| crystal | space group | system | functional | net spin on all the N atoms [electrons] | net spin on all the O atoms [electrons] | net spin on all the Si atoms [electrons] | net spin on all the Zr atoms [electrons] |
|---|---|---|---|---|---|---|---|
| monoclinic zirconium(IV) oxide | P21/c | N–Si complex (N_O–Si_Zr), net charge +2, electron spin 1/2, host O site with 3 bonds to Zr averaging 2.09 Å, symmetry close to C1 | DFT-HSE06 | 0.74 | 0.26 | 0.00 | 0.00 |